* monoclinic LaAlGeO₅ (C2/c), substitutional F on the O site (FO) (3-fold site), 1 in every 20 substituted: DFT-r2SCAN lattice constant a 6.682 Å, lattice constant b 8.984 Å, lattice constant c 6.982 Å, mean distance from the doped site to its 2 nearest neighbours 1.944 Å, change in volume per atom 1.632 %
* LaGa2Si2 (P-3m1), (11-20) surface, 12.8 Å film: PET-OMAD-S (machine-learned potential) surface energy 0.85 J/m²
* tetragonal Rb₂TeBr₄I₂ (I4/m): TASK mean electron effective mass 0.70 electron masses
* trigonal ordered ZnGeTe₀.₇₅Se₀.₂₅ (P3m1): MACE-MPA-0 (machine-learned potential) shear modulus (Hill average) 16.59 GPa, Young's modulus (Hill average) 42.91 GPa, elastic constant C11 59.44 GPa, elastic constant C12 18.44 GPa, elastic constant C13 27.39 GPa, elastic constant C33 46.14 GPa
* tetragonal NaLiSeO₄ (I4̄): HSEsol theoretical band gap 6.10 eV
* (100) orthorhombic LiSrBi surface (Pnma), 16.2 Å slab: WC (remark: doubtful: it includes the strain energy of another functional's geometry) surface energy 0.88 J/m²
* triclinic CsAg₃Br₆ (P1): TASK (remark: doubtful: the k-points may have missed a band edge, or a crossing of bands) theoretical gap between filled and empty levels 0.052 eV
* Ta₂W₃, (001)-oriented slab, thickness ≈ 8 Å, indexed as {100} in the underlying cubic cell, Nb substituted for the outermost W: DFT-HSE06 work function 3.93 eV
* hexagonal Ti₄GaGeN₂ (P6̄m2): DFT-PBEsol formation energy -1.35 eV per atom
* (100) monoclinic Ti₂IrGe₂ surface (C2/m), 8.7 Å slab: DFT-HSE06 theoretical band gap 0.00 eV
* tetragonal magnesium boron nitride (P4/mmm), substitutional Hg on the B site (HgB), 1 in every 8 substituted: DFT-PBEsol theoretical gap between filled and empty levels 0.000 eV
* (110) cubic VRhSb surface (F4̄3m), 8.5 Å slab: DFT-PBEsol net magnetic moment 0.33 μB per atom